First-principles data

wurtzite ZnSe (space group P63mc), +3% biaxial strain in the (0001) plane | GLLB-SC | calculated minimum direct energy gap: 2.123 eV [expt.: unstrained ZnSe (wurtzite, P63mc): band gap 2.8 eV (0 K, direct)]
10H-ZnS (space group P6₃mc) | LDA (remark: doubtful: it includes the strain energy of another functional's geometry) | E_form: -0.90 eV atom⁻¹ [expt.: ZnS (sphalerite, F-43m): formation enthalpy -205.98 kJ/mol, or -1.0674 eV/atom (298.15 K)]
orthorhombic lutetium gallium yttrium nitride (LuGaYN₃) (space group Imm2), P = 12 GPa | PBE | unit cell dimension a: 3.233 Å | unit-cell parameter b: 4.684 Å | c lattice constant: 9.555 Å | density ρ: 8.620 g/cm^3 | nearest-neighbor distance averaged over all atoms: 2.223 Å | minimum first-shell distance around Y: 2.285 Å
trigonal Fe-Co-Mn compound Fe₃Co₂Mn (space group P3̄m1), +2% (101̄0) biaxial strain | PBEsol | c lattice constant: 4.943 Å | density ρ: 8.372 g/cm^3 | nearest-neighbor distance averaged over all atoms: 2.408 Å | minimum first-shell distance around Co: 2.408 Å | maximum distance from Co to its first-shell neighbors: 2.479 Å
tetragonal hafnium tungsten zirconium nitride (HfW₂ZrN₂) (space group P4mm) | LDA | average DOS within approximately ±0.2 eV of the Fermi level: 0.697 states/eV per atom
tungsten molybdenum telluride (WMoTe₄), freestanding sheet, biaxial strain ε∥ = -1% | PBEsol (remark: without LO-TO splitting) | highest Γ-point phonon frequency: 289 1/cm
HfTiO4 (space group Pc), -0.75% uniaxial strain along [001] | r2SCAN | calculated electronic band gap: 3.63 eV [expt.: HfTiO4 (orthorhombic, Pbcn): optical gap 3.42 eV (film, annealed, indirect allowed transition, XPS Hf:Ti 0.38:0.62, optical absorption)]
Mo4S3Se4Te (space group Cm), -0.8% uniaxial strain along [010] | GFN1-xTB (tight binding) | calculated minimum direct energy gap: 1.096 eV
Zn4Ta2O9 (space group P-3c1), -1% biaxial strain in the (0001) plane | PET-MAD-S 1.6 (machine-learned potential) | energy relative to the unstrained structure: 2.442 meV per atom | average in-plane stress (tensile positive): -3.628 GPa
Ag7In3 (space group C2) | PBE | calculated electronic band gap: 0.00 eV
tetragonal calcium zirconium tantalum oxide (Ca₂ZrTaO₆) (space group P4/mmm) | PBEsol | average DOS within approximately ±0.2 eV of the Fermi level: 0.189 states/eV per atom
L12 TiPd₃ (space group Pm3̄m) | LDA (remark: doubtful) | average DOS within approximately ±0.2 eV of the Fermi level: 0.323 states/eV per atom